{"formula": "adsorbate-free monoclinic HfO2(001) surface", "case": "ordered monolayer of the amine C6H7N (R-NH2 → RNH2*, R = phenyl)", "xc": "optB88-vdW on rev-vdW-DF2 geometries", "remark": "not checked against measurements; a small difference, which magnifies errors; at one density or more, includes a rearrangement of the surface", "reaction energy ΔEr per molecule inserted into the monolayer (from 2.53 to 3.79 molecules/nm², negative if downhill) [eV]": -1.7}
{"formula": "SiOCH, modeled as methylated amorphous SiO2 with 2.8 Si-CH3 and 1.4 OH per nm²", "case": "inhibitor layer of trimethoxy(propyl)silane (bound by Si(nPr)(OMe)3 + H* → SiC5H13O2* + CH4O), A = 1.45 nm² per cell", "xc": "rev-vdW-DF2//r2SCAN+rVV10", "remark": "r2SCAN+rVV10 missed its lab check on layers' densities and losses; another form might fill its gaps; one patch of a glass that a learned potential made; the slab may have a lower form; this layer may not form", "coverage-dependent reaction energy per added molecule (0 to 0.7 molecules per nm²) [eV]": -0.69, "coverage-dependent reaction energy per added molecule (0.7 to 1.4 molecules per nm²) [eV]": 0.68}
{"formula": "bare Ag(111) substrate", "case": "ordered monolayer of the thiol C12H26S (R-SH → RS* + ½ H2, R = dodecyl)", "xc": "optB88-vdW on rev-vdW-DF2 geometries", "remark": "not checked against measurements; without the metal adatoms that real thiolates bind; a small difference, which magnifies errors", "reaction energy ΔEr per molecule inserted into the monolayer (from 3.97 to 4.63 molecules/nm², negative if downhill) [eV]": -2.2, "reaction energy ΔEr per molecule inserted into the monolayer (from 4.63 to 5.56 molecules/nm², negative if downhill) [eV]": -1.9}
{"formula": "clean copper (111) surface", "case": "inhibitor layer of butanethiol (bound by BuSH → C4H9S* + ½ H2), A = 1.48 nm² per cell", "xc": "rev-vdW-DF2//r2SCAN+rVV10", "remark": "r2SCAN+rVV10 missed its lab check on layers' densities and losses", "coverage-dependent reaction energy per added molecule (4 to 4.7 molecules per nm²) [eV]": -1.12, "coverage-dependent reaction energy per added molecule (4.7 to 5.4 molecules per nm²) [eV]": -0.88, "coverage-dependent reaction energy per added molecule (5.4 to 6.1 molecules per nm²) [eV]": -1.42, "coverage-dependent reaction energy per added molecule (6.1 to 6.7 molecules per nm²) [eV]": 1.60}
{"formula": "amorphous Si3N4 with 4.3×10¹⁴ cm⁻² NH2 and 4.3×10¹⁴ cm⁻² NH", "case": "inhibitor layer of 1-octanethiol (bound by OctSH + NH2* → C8H17S* + NH3), A = 1.16 nm² per cell", "xc": "ωB97M-V//r2SCAN+rVV10", "remark": "r2SCAN+rVV10 missed its lab check on layers' densities and losses; one patch of a glass that a learned potential made; the slab has a lower form; this layer may not form", "coverage-dependent reaction energy per added molecule (0 to 0.9 molecules per nm²) [eV]": -0.79, "coverage-dependent reaction energy per added molecule (0.9 to 1.7 molecules per nm²) [eV]": -0.79, "coverage-dependent reaction energy per added molecule (1.7 to 2.6 molecules per nm²) [eV]": -0.50, "coverage-dependent reaction energy per added molecule (2.6 to 3.4 molecules per nm²) [eV]": -0.29, "coverage-dependent reaction energy per added molecule (3.4 to 4.3 molecules per nm²) [eV]": 0.00}
{"formula": "clean α-Al2O3(0001) surface", "case": "ordered monolayer of the alcohol C10H5F17O (R-OH → RO* + H*, R = 1H,1H,2H,2H-perfluorodecyl, H* on a surface anion)", "xc": "r2SCAN+rVV10 on rev-vdW-DF2 geometries", "remark": "not checked against measurements; a small difference, which magnifies errors; at one density or more, a surface atom has sunk, which raises the work function, and another form may be as low", "reaction energy ΔEr per molecule inserted into the monolayer (from 2.04 to 2.56 molecules/nm², negative if downhill) [eV]": -1.8}
{"formula": "clean molybdenum (110) surface", "case": "inhibitor layer of 3-hexyne (bound by hexyne → C6H9* + ½ H2), A = 1.54 nm² per cell", "xc": "optB88-vdW//r2SCAN+rVV10", "remark": "r2SCAN+rVV10 missed its lab check on layers' densities and losses", "coverage-dependent reaction energy per added molecule (0 to 0.7 molecules per nm²) [eV]": -3.39, "coverage-dependent reaction energy per added molecule (0.7 to 1.3 molecules per nm²) [eV]": -3.41, "coverage-dependent reaction energy per added molecule (1.3 to 2 molecules per nm²) [eV]": -3.25, "coverage-dependent reaction energy per added molecule (2 to 2.6 molecules per nm²) [eV]": -3.19, "coverage-dependent reaction energy per added molecule (2.6 to 3.3 molecules per nm²) [eV]": -1.59, "coverage-dependent reaction energy per added molecule (3.3 to 3.9 molecules per nm²) [eV]": -1.01}
{"formula": "bare W(110)", "case": "inhibitor layer of C6H6 (bound by C6H6 → C6H5* + ½ H2), 1.48 nm² cell", "xc": "optB88-vdW//r2SCAN+rVV10", "remark": "r2SCAN+rVV10 missed its lab check on layers' densities and losses", "coverage-dependent reaction energy per added molecule (0 to 0.7 molecules per nm²) [eV]": -1.59, "coverage-dependent reaction energy per added molecule (0.7 to 1.3 molecules per nm²) [eV]": -1.60, "coverage-dependent reaction energy per added molecule (1.3 to 2 molecules per nm²) [eV]": -1.66, "coverage-dependent reaction energy per added molecule (2 to 2.7 molecules per nm²) [eV]": -0.35, "coverage-dependent reaction energy per added molecule (2.7 to 3.4 molecules per nm²) [eV]": 0.35}
{"formula": "clean ruthenium (0001) surface", "case": "inhibitor layer of 1,2-ethanedithiol (bound by ethanedithiol → C2H5S2* + ½ H2), A = 1.57 nm² per cell", "xc": "optB88-vdW//r2SCAN+rVV10", "remark": "r2SCAN+rVV10 missed its lab check on layers' densities and losses", "coverage-dependent reaction energy per added molecule (0 to 0.6 molecules per nm²) [eV]": -3.25, "coverage-dependent reaction energy per added molecule (0.6 to 1.3 molecules per nm²) [eV]": -3.00, "coverage-dependent reaction energy per added molecule (1.3 to 1.9 molecules per nm²) [eV]": -2.87, "coverage-dependent reaction energy per added molecule (1.9 to 2.5 molecules per nm²) [eV]": -2.83, "coverage-dependent reaction energy per added molecule (2.5 to 3.2 molecules per nm²) [eV]": -2.73, "coverage-dependent reaction energy per added molecule (3.2 to 3.8 molecules per nm²) [eV]": -1.81}
{"formula": "amorphous MoO3 with 4.1 OH per nm² (a model of molybdenum's native oxide)", "case": "inhibitor layer of (dimethylamino)trimethylsilane (bound by SiMe3(NMe2) + H* → SiC3H9* + C2H7N), 1.46 nm² cell", "xc": "HSE06-D3(BJ)//r2SCAN+rVV10", "remark": "r2SCAN+rVV10 missed its lab check on layers' densities and losses; one patch of a glass that a learned potential made", "coverage-dependent reaction energy per added molecule (0 to 0.7 molecules per nm²) [eV]": -1.13, "coverage-dependent reaction energy per added molecule (0.7 to 1.4 molecules per nm²) [eV]": -1.07, "coverage-dependent reaction energy per added molecule (1.4 to 2 molecules per nm²) [eV]": -0.83, "coverage-dependent reaction energy per added molecule (2 to 2.7 molecules per nm²) [eV]": -0.64, "coverage-dependent reaction energy per added molecule (2.7 to 3.4 molecules per nm²) [eV]": -0.34}
{"formula": "adsorbate-free monoclinic WO3(001) surface", "case": "ordered monolayer of the phosphonic acid C8H19O3P (R-PO(OH)2 → RPO3H* + H*, R = octyl, H* on a surface anion)", "xc": "rev-vdW-DF2", "remark": "not checked against measurements; a small difference, which magnifies errors; at one density or more, protons moved, so the layer isn't quite the equation's product", "reaction energy ΔEr per molecule inserted into the monolayer (from 1.84 to 3.69 molecules/nm², negative if downhill) [eV]": -2.4}
{"formula": "bare TiN(100)", "case": "ordered monolayer of the carboxylic acid C13H10O2 (R-COOH → RCOO* + ½ H2, R = biphenyl-4-yl)", "xc": "BEEF-vdW on rev-vdW-DF2 geometries", "remark": "not checked against measurements; a small difference, which magnifies errors", "reaction energy ΔEr per molecule inserted into the monolayer (from 3.20 to 3.74 molecules/nm², negative if downhill) [eV]": -3.3, "reaction energy ΔEr per molecule inserted into the monolayer (from 3.74 to 4.48 molecules/nm², negative if downhill) [eV]": -2.4}